With LDA, we obtain for HfO$_{2}$ in the tetragonal P42/nmc structure with Be replacing 3.12% of the cations, charge-balanced by vacancies on 1.56% of the O sites (clamped to the polar phase's (111) plane at +2% biaxial strain, in its own lowest orientation, one quasi-random Hf31BeO63 cell) (remark: the same calculation in r2SCAN+rVV10 missed its lab check; the tetragonal cell is distorted, and is tetragonal only on average) an energy difference from the polar Pca2_1 film, E − E$_{film}$(Pca2_1) of -2.5 meV per formula unit.